DFT results

r²SCAN predicts that Ni$_{2}$RuAl$_{3}$ (P4/mmm, #123) has a nearest neighbours (Ni–Al) of 2.49 Å and a nearest neighbours (Ru–Al) of 2.53 Å.